{"compound": "Te5Se", "space_group": "C2", "method": "r2SCAN+D3(BJ)", "ΔH_mix from the P3121 end members Se and Te [meV per atom]": -2.499}